DFT-LDA gives BaZnCu in P-6m2 an average DOS within approximately ±0.2 eV of the Fermi level of 0.612 states/eV per atom and a mean magnitude of the group velocity on the Fermi surface of 5.697 10⁵ m/s. DFT-LDA gives orthorhombic CrNi₅ in Cmmm, no. 65 an average DOS within approximately ±0.2 eV of the Fermi level of 1.579 states/eV per atom, a spin polarisation near the Fermi level of 24.86 % and a maximum spin magnetic moment on a single atom of 1.247 μ_B. SCAN predicts that orthorhombic HfZrNiSi₃ in Amm2, no. 38 has an average DOS within approximately ±0.2 eV of the Fermi level of 0.592 states/eV per atom. SOGGA gives tetragonal Ta₃W₂Cu in P4/mmm, no. 123 an average DOS within approximately ±0.2 eV of the Fermi level of 0.923 states/eV per atom. r2SCAN meta-GGA predicts that HfRuCoAl in F-43m has an average DOS within approximately ±0.2 eV of the Fermi level of 0.058 states/eV per atom. BLYP predicts that cubic Nb₆PdGa in Pm-3, no. 200 has an average DOS within approximately ±0.2 eV of the Fermi level of 1.523 states/eV per atom. r2SCAN+rVV10 predicts that rhombohedral Hf₂CdC in R-3m, no. 166 has an average DOS within approximately ±0.2 eV of the Fermi level of 0.413 states/eV per atom. r2SCAN meta-GGA gives tetragonal TaZnGaMg in I-4m2, no. 119 an average DOS within approximately ±0.2 eV of the Fermi level of 0.779 states/eV per atom, a mean magnitude of the group velocity on the Fermi surface of 3.310 10⁵ m/s, an intraband plasma frequency ωp (isotropic average) of 4.210 eV, an unscreened plasma energy in the basal plane of 3.738 eV, a Drude ħω_p (c-axis component) of 5.024 eV and a direction-averaged ρλ of 11.16 10⁻¹⁶ Ω m². HISS gives cubic CoZn in Pm-3m, no. 221 an average DOS within approximately ±0.2 eV of the Fermi level of 0.241 states/eV per atom and a spin polarisation near the Fermi level of -11.31 %. r2SCAN meta-GGA predicts that ZrMoN in P4/nmm (at 16 GPa) has an average DOS within approximately ±0.2 eV of the Fermi level of 0.383 states/eV per atom. r2SCAN+SOC gives Hf2SnSb3 in P-4m2 an average DOS within approximately ±0.2 eV of the Fermi level of 0.323 states/eV per atom. r2SCAN meta-GGA gives rhombohedral La₂RhSe in R-3m, no. 166 an average DOS within approximately ±0.2 eV of the Fermi level of 0.610 states/eV per atom, a mean magnitude of the group velocity on the Fermi surface of 4.064 10⁵ m/s, an intraband plasma frequency ωp (isotropic average) of 3.564 eV, an unscreened plasma energy in the basal plane of 3.496 eV, a Drude ħω_p (c-axis component) of 3.695 eV and a direction-averaged ρλ of 18.49 10⁻¹⁶ Ω m². r2SCAN meta-GGA gives hexagonal Ba₂ZnCuP₂ in P-6m2, no. 187 an average DOS within approximately ±0.2 eV of the Fermi level of 0.406 states/eV per atom, a spin polarisation near the Fermi level of -8.55 %, a maximum spin magnetic moment on a single atom of 0.057 μ_B, an intraband plasma frequency ωp (isotropic average) of 2.595 eV, an unscreened plasma energy in the basal plane of 3.054 eV and a Drude ħω_p (c-axis component) of 1.241 eV. DFT (PBEsol) predicts that NbGa in Cmcm has an average DOS within approximately ±0.2 eV of the Fermi level of 0.265 states/eV per atom and a mean magnitude of the group velocity on the Fermi surface of 4.520 10⁵ m/s. OFR2 gives hexagonal InTi₅ in P-6m2, no. 187 (at 10 GPa) an average DOS within approximately ±0.2 eV of the Fermi level of 0.886 states/eV per atom. BEEF-vdW predicts that tetragonal Mo₃Pt₂Cu₃ in P-4m2, no. 115 has an average DOS within approximately ±0.2 eV of the Fermi level of 0.659 states/eV per atom. DFT (PBEsol) predicts that tetragonal RuCd₂ in P4/mmm, no. 123 (remark: doubtful) has an average DOS within approximately ±0.2 eV of the Fermi level of 0.818 states/eV per atom, a mean magnitude of the group velocity on the Fermi surface of 3.773 10⁵ m/s and a spin polarisation near the Fermi level of 9.71 %. DFT (PBEsol) predicts that tetragonal MgPt₂Ga in P4/mmm, no. 123 has an average DOS within approximately ±0.2 eV of the Fermi level of 0.228 states/eV per atom, a Voigt–Reuss–Hill shear modulus of 70.94 GPa, a modulus of elasticity (Hill average) of 187.1 GPa, a C11 of 248.0 GPa, a C12 of 138.8 GPa and a C13 of 135.0 GPa. r2SCAN+SOC gives MgAgSb in F-43m an average DOS within approximately ±0.2 eV of the Fermi level of 0.119 states/eV per atom. r2SCAN+rVV10 gives orthorhombic TaMoSi in Cmcm, no. 63 an average DOS within approximately ±0.2 eV of the Fermi level of 0.465 states/eV per atom. HISS gives rhombohedral CaCu₄As₂ in R-3m, no. 166 (+6.75% shear strain between [0001] and [1-100]) an average DOS within approximately ±0.2 eV of the Fermi level of 0.073 states/eV per atom, a strain energy of 5.625 meV per atom and a stress in shear of 1.731 GPa. r2SCAN+rVV10 gives hexagonal WHfS₄ in P-6m2, no. 187 an average DOS within approximately ±0.2 eV of the Fermi level of 0.201 states/eV per atom. vdW-DF-cx predicts that tetragonal PbGe₉ in I-4m2, no. 119 has an average DOS within approximately ±0.2 eV of the Fermi level of 0.105 states/eV per atom. DFT (PBEsol) gives orthorhombic V₅Cu in Cmmm, no. 65 an average DOS within approximately ±0.2 eV of the Fermi level of 1.034 states/eV per atom, a Voigt–Reuss–Hill shear modulus of 57.02 GPa, a modulus of elasticity (Hill average) of 155.7 GPa, a ν_VRH of 0.365, a longitudinal wave speed cL in a polycrystal of 6.235 km s⁻¹ and a transverse wave speed cT in a polycrystalline solid of 2.871 km s⁻¹.